DFT results

- the reaction CH3CH2CH* → CH3CH2C* + H* on Mo/Si-terminated tetragonal MoSi2(110): harmonic transition-state theory on RPBE//rev-vdW-DF2 log₁₀ of the forward rate constant kf (s⁻¹) at 200 °C 12.4, log₁₀ of the forward rate constant kf (s⁻¹) at 300 °C 12.6, log₁₀ of the forward rate constant kf (s⁻¹) at 400 °C 12.8, log10 of the backward rate constant in site⁻¹ s⁻¹ at 300 °C and unit coverages 6.6
- the reaction Ru(dmbd)(CO)3* → Ru(dmbd)(CO)2* + CO* on Ru(10-15) precovered with 11.8 H per nm², 1.69 nm² cell, dmbd: 2,3-dimethylbutadiene: harmonic transition-state theory on r²SCAN+rVV10//rev-vdW-DF2 (remark: the same calculation in rev-vdW-DF2 missed its lab check on clean surfaces' barriers; an adsorbed state may be short-lived; it may split as it lands; may be too fast, as any rise to the separated fragments isn't counted) log₁₀ of the forward rate constant kf (s⁻¹) at 200 °C 9.7, log₁₀ of the forward rate constant kf (s⁻¹) at 300 °C 10.1, log₁₀ of the forward rate constant kf (s⁻¹) at 400 °C 10.4
- Hf(NH3)Br4* dissociation into HfBr4* and NH3* on the Hf/N-terminated HfN(100) surface: harmonic transition-state theory on RPBE//rev-vdW-DF2 (remark: a stray imaginary mode, so a lower structure may lie near; no saddle was found on the path) log₁₀ of the forward rate constant kf (s⁻¹) at 200 °C 8.9, log₁₀ of the forward rate constant kf (s⁻¹) at 300 °C 10.3, log₁₀ of the forward rate constant kf (s⁻¹) at 400 °C 11.3, log10 of the backward rate constant in site⁻¹ s⁻¹ at 300 °C and unit coverages 11.0
- reaction (CH3)2NNH2* → N(CH3)2* + NH2* on Ir(111) precovered with 1.9 hfac per nm², 1.61 nm² cell, hfac: hexafluoroacetylacetonate: harmonic transition-state theory on RPBE//rev-vdW-DF2 (remark: may be too fast, as any rise to the separated fragments isn't counted) log₁₀ of the forward rate constant kf (s⁻¹) at 200 °C 13.0, log₁₀ of the forward rate constant kf (s⁻¹) at 300 °C 13.1, log₁₀ of the forward rate constant kf (s⁻¹) at 400 °C 13.1
- the reaction Rh(CH2CHCHCH2)(Cp)* + O* → Rh(CH2CHCCH2)(Cp)* + OH* on Rh(111): harmonic transition-state theory on rev-vdW-DF2 (remark: this method missed its lab check on barriers; an adsorbate's ring lies on the surface, and has nearly left its metal) log10 of the forward rate coefficient in s⁻¹ per surface site at 200 °C, for unit coverages of the reactants -2.5, log10 of the forward rate coefficient in s⁻¹ per surface site at 300 °C, for unit coverages of the reactants 0.1, log10 of the forward rate coefficient in s⁻¹ per surface site at 400 °C, for unit coverages of the reactants 1.9
- the reaction Al(CH3)2* → Al(CH3)* + CH3* on Al/Rh-terminated RhAl(110) precovered with 8.9 C per nm², 1.01 nm² cell: harmonic transition-state theory on optB88-vdW//rev-vdW-DF2 (remark: the same calculation in rev-vdW-DF2 missed its lab check on clean surfaces' barriers; the surface itself rearranges; the layer rearranges into a lower form than its reference; the layer has a lower arrangement that the search missed; counts from the reactant's rearranged layer; the top may be too high, as its layer is in a higher form than the reactant's; may include a further rebuilding of the surface; the layer is metastable; no saddle, and the path may rise further) log₁₀ of the forward rate constant kf (s⁻¹) at 200 °C 10.5, log₁₀ of the forward rate constant kf (s⁻¹) at 300 °C 11.1, log₁₀ of the forward rate constant kf (s⁻¹) at 400 °C 11.5, log10 of the backward rate constant in site⁻¹ s⁻¹ at 300 °C and unit coverages 5.6
- reaction CN* → C* + N* on Sc/Si-terminated ScSi(010) (axes c < a < b): harmonic transition-state theory on rev-vdW-DF2 (remark: this method missed its lab check on barriers) log₁₀ of the forward rate constant kf (s⁻¹) at 200 °C -8.1, log₁₀ of the forward rate constant kf (s⁻¹) at 300 °C -4.6, log₁₀ of the forward rate constant kf (s⁻¹) at 400 °C -2.1
- the reaction Al(EtCp)(CH3)2* → Al(CH3)2* + (EtCp)* on Al-terminated NiAl(100): harmonic transition-state theory on optB88-vdW//rev-vdW-DF2 (remark: the same calculation in rev-vdW-DF2 missed its lab check on barriers; an adsorbate's ring lies on the surface, and has nearly left its metal; no saddle, as the path falls straight to the products) log₁₀ of the forward rate constant kf (s⁻¹) at 200 °C 12.1, log₁₀ of the forward rate constant kf (s⁻¹) at 300 °C 12.5, log₁₀ of the forward rate constant kf (s⁻¹) at 400 °C 12.7
- the reaction H2O* + I* → HI* + OH* on Si-terminated Mo5Si3(110): harmonic transition-state theory on optB88-vdW//rev-vdW-DF2 (remark: the same calculation in rev-vdW-DF2 missed its lab check on barriers) log10 of the forward rate coefficient in s⁻¹ per surface site at 200 °C, for unit coverages of the reactants 2.1, log10 of the forward rate coefficient in s⁻¹ per surface site at 300 °C, for unit coverages of the reactants 3.9, log10 of the forward rate coefficient in s⁻¹ per surface site at 400 °C, for unit coverages of the reactants 5.1, log10 of the backward rate constant in site⁻¹ s⁻¹ at 300 °C and unit coverages 11.8
- RuH(PF3)* dissociation into RuH* and PF3* on the Al/Ru-terminated RuAl(110) surface: harmonic transition-state theory on r²SCAN+rVV10//rev-vdW-DF2 (remark: the same calculation in rev-vdW-DF2 missed its lab check on barriers; a ligand is bound by another atom than usual; the saddle has no imaginary mode on a rigid slab; the slab's lower magnetic state isn't used) log₁₀ of the forward rate constant kf (s⁻¹) at 200 °C 11.0, log₁₀ of the forward rate constant kf (s⁻¹) at 300 °C 11.3, log₁₀ of the forward rate constant kf (s⁻¹) at 400 °C 11.5
- elementary step CH3CH2I* → CH3CHI* + H* on C6H6-covered Mo(110) with 1.7 preadsorbed C6H6 per nm², 1.75 nm² surface supercell: harmonic transition-state theory on optB88-vdW//rev-vdW-DF2 (remark: the same calculation in rev-vdW-DF2 missed its lab check on clean surfaces' barriers; only an estimate, as no saddle converged; may be too fast, as any rise to the separated fragments isn't counted; a reactant or product has no intact minimum; further bonds break past the saddle) log₁₀ of the forward rate constant kf (s⁻¹) at 200 °C 9.5, log₁₀ of the forward rate constant kf (s⁻¹) at 300 °C 9.8, log₁₀ of the forward rate constant kf (s⁻¹) at 400 °C 10.0
- the reaction Ti(C6H6)2* → Ti(cyclo[CCHCHCHCHCH])(C6H6)* + H* on Si/Ti-terminated C54-TiSi2(131) (axes a < b < c): harmonic transition-state theory on optB88-vdW//rev-vdW-DF2 (remark: the same calculation in rev-vdW-DF2 missed its lab check on barriers; the barrier may be too low, as DFT didn't follow the whole path) log₁₀ of the forward rate constant kf (s⁻¹) at 200 °C 6.6, log₁₀ of the forward rate constant kf (s⁻¹) at 300 °C 7.4, log₁₀ of the forward rate constant kf (s⁻¹) at 400 °C 8.0, log10 of the backward rate constant in site⁻¹ s⁻¹ at 300 °C and unit coverages -6.8, log10 of the fraction of gas-phase collisions with the surface that lead to reaction at 300 °C 0.0
- SiCH3* dissociating to CH3* + Si* on Al/Cu-terminated θ-CuAl2(101): harmonic transition-state theory on RPBE//rev-vdW-DF2 log₁₀ of the forward rate constant kf (s⁻¹) at 200 °C 0.7, log₁₀ of the forward rate constant kf (s⁻¹) at 300 °C 2.7, log₁₀ of the forward rate constant kf (s⁻¹) at 400 °C 4.1, log10 of the backward rate constant in site⁻¹ s⁻¹ at 300 °C and unit coverages 4.4
- SiH3Cl* dissociation into SiH2Cl* and H* on Si-terminated NbSi2(10-12) with 5.2 preadsorbed I atoms per nm², 1.53 nm² surface supercell: harmonic transition-state theory on r²SCAN+rVV10//rev-vdW-DF2 (remark: the same calculation in rev-vdW-DF2 missed its lab check on clean surfaces' barriers; the saddle has no imaginary mode on a rigid slab; the layer rearranges into a higher form than its reference, and a lower one may exist; getting through the layer probably has a higher barrier) log₁₀ of the forward rate constant kf (s⁻¹) at 200 °C 10.3, log₁₀ of the forward rate constant kf (s⁻¹) at 300 °C 10.4, log₁₀ of the forward rate constant kf (s⁻¹) at 400 °C 10.5, log10 of the backward rate constant in site⁻¹ s⁻¹ at 300 °C and unit coverages 7.0, log10 of the probability of reaction per impinging gas molecule at 300 °C, provided the layer does not block it -1.2
- SiH2F* ⟶ SiH2* + F* on the Si-terminated ZrSi2(021) surface (c < a < b): harmonic transition-state theory on rev-vdW-DF2 (remark: this method missed its lab check on barriers) log₁₀ of the forward rate constant kf (s⁻¹) at 200 °C 4.9, log₁₀ of the forward rate constant kf (s⁻¹) at 300 °C 6.2, log₁₀ of the forward rate constant kf (s⁻¹) at 400 °C 7.1, log10 of the backward rate constant in site⁻¹ s⁻¹ at 300 °C and unit coverages 5.0
- reaction Al(CH3)2* + ZrF4* → Al(CH3)2F* + ZrF3* on D0₂₃-structured ZrAl3(110) with Al termination: harmonic transition-state theory on rev-vdW-DF2 (remark: this method missed its lab check on barriers; the saddle has no imaginary mode on a rigid slab) log10 of the forward rate coefficient in s⁻¹ per surface site at 200 °C, for unit coverages of the reactants 5.9, log10 of the forward rate coefficient in s⁻¹ per surface site at 300 °C, for unit coverages of the reactants 7.2, log10 of the forward rate coefficient in s⁻¹ per surface site at 400 °C, for unit coverages of the reactants 8.0, log10 of the backward rate constant in site⁻¹ s⁻¹ at 300 °C and unit coverages 11.1